First-principles data

Crystal  Symmetry  Case  Functional  Remark  Result  experiment
CsCl-type MgAu  -  neutral Au on the Mg site, Mg-rich limit, 32-atom supercell  PW91  doubtful: it includes the strain energy of another functional's geometry  formation energy 2.19 eV  -
IrPd2NiGe2  P-4m2  -  DFT (PBE)  -  lattice parameter a 3.729 Å; lattice constant c 6.435 Å; ρ_calc 11.30 g/cc; average nearest-neighbour interatomic distance 2.455 Å; shortest interatomic distance d_min 2.454 Å  -
α-germanium(II) telluride  R3m  substitutional Bi on the Te site, +1% (0001) epitaxial strain, dopant fraction 1/16  optB88-vdW  doubtful: it includes the strain energy of another functional's geometry  ΔE_sub 1.28 eV  -
Ti4GaAl3  Pmmm  Nb substituting for Ti, 1 in 16  DFT (PBE)  -  density of states N(E) averaged over approximately EF ± 0.4 eV 0.829 states/eV per atom  -
ZrTiGeSi3  C2  (100) surface, 8.6 Å film  DFT (PBE)  doubtful: it includes the strain energy of another functional's geometry  surface energy 1.51 J/m^2  -
L12 PdPt3  -  (111) facet, 9.1 Å thick film  DFT-LDA  doubtful: it includes the strain energy of another functional's geometry  surface energy 2.03 J/m^2  -
MnP-type nickel monosilicide  Pnma  (001) facet, 14.1 Å thick film  DFT-LDA  doubtful: it includes the strain energy of another functional's geometry  surface energy 2.23 J/m^2  -
Ru2Ir  P-3m1  (0001) facet, 6.6 Å thick film  PET-OMat-S (machine-learned potential)  -  surface energy 2.75 J/m^2  -
HfZr2N3  P2/m  -  DFT (PBE)  -  density of states N(E) averaged over approximately EF ± 0.4 eV 0.321 states/eV per atom  -
AlSb  F-43m  (110) surface, 19.5 Å film  PBE+D3(BJ)  -  IP 4.79 eV  ionisation energy 5.22 eV (single crystal, (110) face, 2e+17 carriers per cm³, 300 K, p-type, photoemission threshold)
ordered Sn0.5Si0.25Ge0.25  Imm2  (110) facet, slab thickness 12.4 Å, H-passivated  DFT (PBE)  -  IP 4.65 eV  -
MgMnO3  R-3  substitutional Zn on the Mg site, 1/8 substitution  DFT (PBEsol)  -  calculated maximum gap around the Fermi energy 1.784 eV; calculated ε(lowest unoccupied) − ε(highest occupied) 1.784 eV  -
WTaGeSi3  P4mm  -  DFT-LDA  -  density of states N(E) averaged over approximately EF ± 0.4 eV 0.239 states/eV per atom  -
Hf3ZrSe8  P2/m  sheet, 1 layer  r2SCAN+rVV10  -  calculated energy band gap 0.77 eV  -
MgCdZn2O4  P3m1  (11-20) facet, 6.7 Å thick film  PBEsol+D3(BJ)  -  electron affinity (EA) 4.34 eV  -
SnGeSSe3  Pm  2D form, 1L  r2SCAN+D3(BJ)  -  E_form -0.24 eV/atom  -
W3Ag  Cmmm  (010) surface, 8.8 Å film  r2SCAN+rVV10  doubtful: it includes the strain energy of another functional's geometry  surface energy 2.87 J/m^2  -
ZrNiAl  P-62m  (10-10) facet, 11.9 Å thick film  DFT (PBE)  -  density of states N(E) averaged over approximately EF ± 0.2 eV 0.718 states/eV per atom  -
SnGeBi4Te8  C2/m  sheet, 1 layer  HSE06 hybrid DFT  -  IP 5.36 eV  -
wurtzite GaN  P63mc  under +0.75% of biaxial strain in the (0001) plane  HSE06@PBE  -  calculated maximum gap around the Fermi energy 2.844 eV; calculated ε(lowest unoccupied) − ε(highest occupied) 2.844 eV  unstrained GaN (P63mc): band gap 3.39 eV (300 K)
Ti4TaNbRu6  Amm2  -  optB88-vdW  doubtful: it includes the strain energy of another functional's geometry  mixing energy relative to Ti2TaRu3 and Ti2NbRu3 in the Cmmm structure -0.424 meV/atom  -
ordered Ge0.875Si0.125  Pmn2_1  neutral Si on the Ge site (site 5 of 7), supercell of 32 atoms  HSE06 hybrid DFT  -  calculated maximum gap around the Fermi energy 0.595 eV; calculated ε(lowest unoccupied) − ε(highest occupied) 0.595 eV  -
In4GaP2As3  Imm2  (100) facet, 8.5 Å thick film  PBE+D3  -  electron affinity (EA) 4.11 eV  -
W2Mo2SSe7  Pm  As substituting for Se (site 5 of 7), 1 in 14  rVV10  doubtful: it includes the strain energy of another functional's geometry  ΔE_sub 1.37 eV  -